La2Ni2In (space group Pbam), (110) surface, ending in In over Ni
functional: r2SCAN
isotropic part of the surface stress tensor (positive for tension): 1.0 N/m

Sr3Al2P4 (space group C2/c), (101) facet, Al termination above P
functional: r2SCAN
surface relaxation Δz of the outer Al atoms (relative to the slab center, outward positive): -0.68 Å